PBEsol gives Sc substituting for Hf in C15 HfW2 (Fd-3m) (1 in 8) a substitution energy of 0.63 eV.

SevenNet-l3i5 (machine-learned potential) predicts that the (010) surface of Ta2AsP (Imm2) (8.5 Å film) has a surface energy of 2.12 J/m².

PBE predicts that Ga<sub>C</sub> (site 2 of 4) in SnGe<sub>7</sub>C<sub>4</sub> (Cm) (12.5% Ga) has a density of states within about 0.4 eV of the Fermi level of 0.120 states/eV per atom.

PBEsol gives a (11-20)-oriented Ta<sub>2</sub>C surface (R-3m) (4.6 Å film) a surface energy of 3.50 J/m².